Computed values

Sc3Se2S2 [C2/m] by derived from ABINIT (r2SCAN) and from the RPA on formation and cohesion (on r2SCAN's orbitals) -> RPA formation energy minus that of the density functional 0.059 eV/atom
Dy4Mg3Co2 [P2/m], no spin by r2SCAN -> volume per atom 23 Å³ per atom
RbCaF3 [Pm-3m] by r2SCAN -> K0 55 GPa; vs expt.: bulk modulus 50.33 GPa (cubic perovskite, 298 K, adiabatic, from single-crystal elastic constants, ultrasonic pulse)
rhombohedral Hg3Ga2Se6 (mercury gallium selenide) [R3, rhombohedral] by r2SCAN+rVV10 -> shear modulus μ 14 GPa, elastic modulus 38 GPa
orthorhombic intermetallic Pr4FeSn8 [Pmm2, orthorhombic], bands: pbesol by PBEsol+Gutzwiller (remark: 4f moments left out) -> mass enhancement in the Gutzwiller approximation 1.17, γ per f.u. (Gutzwiller) 29.8 mJ/(mol K²), r.m.s. on-site magnetic moment per Cartesian component at the largest-moment site (Gutzwiller method) 1.84 μB
orthorhombic CaW2O7 (calcium tungsten oxide) [Cmc21, orthorhombic] by G0W0 with spin-orbit coupling -> calculated energy gap 3.2 eV
wurtzite-stannite copper cadmium germanium sulfide [Pmn21, orthorhombic] by r2SCAN -> ΔEf -0.5 eV/atom
Ge2Se3 [P21/c] by r2SCAN+rVV10 -> crystal density 4.82 g/cc, energy above the lowest-energy combination of other phases 115 meV per atom, cohesion energy 3.41 eV/atom
NH3 [P213] by derived from diffusion Monte Carlo on cohesion (with LDA's fixed nodes) and from the RPA on formation and cohesion (on r2SCAN's orbitals) -> RPA underestimation of the cohesive energy 0.15 eV/atom
Ag2MnSiSe4 [Pmn21] by HSE06 -> calculated minimum direct energy gap 1.98 eV, calculated Eg^SOC 1.97 eV
cubic magnesium dioxide by derived from our DFT code (r2SCAN) and from AFQMC on cohesion (with the RPA's size correction) -> E_coh/V (AFQMC) 0.455 eV/Å³
monoclinic CsSbSe2 [P21/c, monoclinic] by r2SCAN -> shear modulus μ 8 GPa, elastic modulus 20 GPa